Computed values

GGA-PBEsol gives diffusive transport of molybdenum in the bulk of ruthenium (remark: the same calculation in r2SCAN missed its lab check) a relative energy of substitutional Mo, referenced to the most stable Mo state there of 0.00 eV and a relative energy of the substitutional Mo–vacancy pair on Ru sites, referenced to the most stable Mo state there of 3.04 eV.